DFT results

We ran r2SCAN meta-GGA on rhombohedral Al2In4P3Sb2As (R3, no. 146) (biaxial ε∥ = -0.75%, (10-10) plane) and found that its mean atomic volume is 26.8 Å3/atom. When cubic GaCu2Mn (Fm-3m, no. 225) (initial structure: I4/mmm) is calculated with DFT (PBEsol), the mean atomic volume is 12.5 Å3/atom.